First-principles data

MACE-MPA-0 (machine-learned potential) run on Nb2WMo2 [I4/mmm] finished: lowest ω_opt(Γ) (< 0 if imaginary) = 95.40 cm-1
MACE-MPA-0+D3(BJ) (machine-learned potential) run on In2GaAl2As5 [Cm] finished: lowest ω_opt(Γ) (< 0 if imaginary) = 51.53 cm-1
PET-MAD-S 1.6+D3(BJ) (machine-learned potential) run on BiSbS2I2 [Pmc2_1] finished: lowest ω_opt(Γ) (< 0 if imaginary) = 28.47 cm-1
GGA-PBE run on RbAlO2 [Pna2_1] finished: lowest ω_opt(Γ) (< 0 if imaginary) = 35.85 cm-1, average ε∞ = 2.824
PET-OMat-S (machine-learned potential) run on TaAsP [C2/m] finished: lowest ω_opt(Γ) (< 0 if imaginary) = 116.5 cm-1
GGA-PBE run on BiSb3Se2Te4 [Cm] finished: lowest ω_opt(Γ) (< 0 if imaginary) = 35.54 cm-1
GGA-PBEsol run on HgZn4S5 [R3m] finished: lowest ω_opt(Γ) (< 0 if imaginary) = 26.31 cm-1
r²SCAN+D3(BJ) run on WMoSSe3 [Pmn2_1] finished: lowest ω_opt(Γ) (< 0 if imaginary) = 24.31 cm-1